{"compound": "Ta-Pt compound Ta₅Pt", "space_group": "Cmmm", "method": "WC", "ΔE_f [eV per atom]": -0.24}